DFT results

Task: estimate the HSE result for orthorhombic Hg3 S2 Se2 Zn1 (Fmm2).
Answer: calculated band gap 0.64 eV

Task: estimate the SG4 result for monoclinic Cd1 Sn5 Te6 (C2/m) (+3% uniaxial strain parallel to [010]).
Answer: volume 30.2 Å³/atom

Q: What does PET-OMat-S (machine-learned potential) give for Ti2Cu7 (Fmmm)?
A: The volume is 13.0 Å³/atom.

Task: estimate the AM05 result for trigonal B1 In3 N2 P2 (P3m1) (P = 1.5 GPa).
Answer: density of states within about 0.2 eV of the Fermi level 0.100 states/eV per atom